Simulation summary

Within GW (G0W0@HSE06), kyanite (Al$_2$SiO$_5$) is found to have a calculated widest gap near the Fermi level of 9.215 eV and a calculated gap between filled and empty levels of 9.215 eV. In the lab, it shows a band gap of 9.4 eV (kyanite, 300 K, normal-incidence specular reflectance). Within HSE, the SrMgSn (001) surface in Pnma, No. 62 (4.4 Å film) (remark: doubtful: it includes the strain energy of another functional's geometry) is found to have a surface energy of 0.6 J/m2.